DFT results

At the r²SCAN+rVV10 with HSE06 band edges level, a Cd-on-Mo substitution in α-molybdenum(IV) telluride (remark: a charge may not be stable) shows a (0/+1) defect level above the top of the valence band of 0.33 eV, a (0/+1) defect level below the bottom of the conduction band of 0.86 eV, a (-2/-1) defect level above the top of the valence band of 0.96 eV and a (-2/-1) defect level below the bottom of the conduction band of 0.23 eV.
According to DFT-r2SCAN, a complex of a F-on-O substitution and a H interstitial in cubic scandium sesquioxide (charge -1, C1 symmetry, local vibrational mode: the 2nd highest of 3) has a harmonic vibrational frequency of 1253 cm⁻¹, a harmonic mode frequency ω (80-site supercell, Brillouin zone sampled at one point) of 1284 cm⁻¹ and a harmonic frequency with the defect's H replaced by D of 902 cm⁻¹.
According to HISS, Ge on Hf's site in HfSiO4 in I41/amd (net spin 1 μB at charge -1 and 0 μB at charge -2) (remark: one charge is never the lowest (negative U); such values missed their lab check) has a vertical emission energy for radiative capture of an electron by the defect in charge state -1 of 1.99 eV, a vertical photoionisation energy for electron release from charge state -2 of 5.19 eV, a vertical luminescence energy for valence-band hole capture, initial defect charge -2 of 3.02 eV and a vertical absorption energy for exciting a valence band electron to the defect at charge -1 of 6.22 eV.
According to rev-vdW-DF2, an ordered monolayer of the thiol C12H10S (R-SH → RS* + ½ H2, R = biphenyl-4-yl) on bare Ir(111) surface (3.93 molecules per nm², 2 per cell) (remark: not checked against measurements) has a substrate work function before coating of 5.80 eV.
According to DFT-PBEsol, polar orthorhombic (Pca21) HfO2 with Se on 3.12% of the anion sites (stress-free, Hf32O62Se2 cell, uniform polarization reversal with oxygen crossing the cation planes, through Pbcm) (remark: the same calculation in r2SCAN+rVV10 missed its lab check; real films switch at far lower fields) has an intrinsic switching field from the maximum slope of the energy path, forward of 13.3 MV/cm and an E_c (intrinsic, max. path slope, backward) of 13.3 MV/cm.
According to r²SCAN+rVV10, monoclinic (P21/c) Hf0.5Zr0.5O2 with Al on 3.12% of the cation sites and P on 3.12% of the cation sites (stress-free, one quasi-random Hf15Zr15AlPO64 cell) (remark: not checked against measurements) has an orientationally averaged ε_∞ of 4.61.
At the PBEsol + non-self-consistent spin-orbit coupling on rescaled r²SCAN geometries level, a freestanding 0.71-nm-thick (111)-oriented thin film of gold in Fm-3m (3 atomic layers, with 6.8 F atoms/nm² adsorbed in an ordered layer on the top face, 300 K, current along [10-1]) (remark: not checked against measurements) shows a width-normalised Sharvin conductance G_Sh/W of 5.59 G₀/nm, a ballistic conductance normalised to cross-sectional area of 0.613 ×10¹⁵ S/m², a ratio of ballistic conductance per cross-sectional area to that of the bulk of 0.669, a (σ/τ)/(σ/τ)_bulk at equal constant τ of 0.463 and a G_bal/G_bal,clean along the same crystal direction of 0.612.
At the DFT-HSE06 level, an O vacancy near the interface of HfO2/SiO2 on Si(110) (1.9 Å into the amorphous SiO2 from interface 1, the upper (110) face of Si against SiO2, at a site bonded to 2 Si) (remark: one site in one model; one charge is only metastable; the defect moves or rebonds away from this site; not converged with the cell's size; this method missed its lab check; includes rebonding) shows a total mass-weighted displacement, +2/0 of 24.7 amu^½ Å.
At the DFT-HSE06 level, Cd on Hf's site in monoclinic HfO2 in P21/c (charge -1, spin 1/2, about C1 symmetry, nucleus: O with 2 Hf at 1.98 to 2.04 Å and 1 Cd at 2.15 Å, 2.76 Å from the atom with the most spin) (remark: this charge is never the stable one) shows a principal component of A(¹⁷O) with the smallest absolute value of -4.73 MHz, a principal component of A(¹⁷O) with the second-largest magnitude of -4.89 MHz, an oxygen-17 hyperfine interaction tensor eigenvalue farthest from zero of -25.6 MHz and a core spin-polarisation contribution to A_iso(¹⁷O) of 5.82 MHz.
According to RPBE on rescaled r²SCAN geometries, a freestanding NW (wire axis ∥ [100], D = 0.76 nm) of tantalum(IV) carbide in Fm-3m (18 atoms per repeat, as Ta9C9, 300 K, current along the wire) (remark: not checked against measurements) has a ballistic conductance at E − E_F = -0.2 eV of 5.45 G₀, a ballistic conductance at E − E_F = -0.1 eV of 5.79 G₀, a ballistic conductance at E − E_F = +0.1 eV of 5.00 G₀ and a ballistic conductance at E − E_F = +0.2 eV of 5.00 G₀.
According to HSE06 on r²SCAN+rVV10 geometries, perovskite CaTiO3 with 1 C for Ti in 8 formula units (stress-free, space group P1) (remark: not checked against measurements) has a calculated VBM–CBM gap of 4.15 eV.
At the r²SCAN molecular dynamics level, the recoil ejection of SO from the surface of monolayer of MoS2, then modified (S replaced by 2 O: 2.9 per nm²) (kick along the outward normal to the group SO as a whole, which has 2 S-O bonds to the surface and whose S lies 0.87 Å below the highest atom, 1.40 nm² cell at 0 K, one trajectory after a recoil of 2.449 eV) (remark: may be off, as the trajectory didn't conserve energy well) shows a polar emission angle of SO2 on clearing the surface of 34 °, an in-plane translational energy of SO2 on leaving the surface of 0.08 eV, a rotational and vibrational kinetic energy of SO2 on leaving the surface of 0.10 eV, a kinetic energy in the slab upon escape of the SO2 species of 0.50 eV and a max. displacement in the slab as the SO2 group gets clear of 1.21 Å.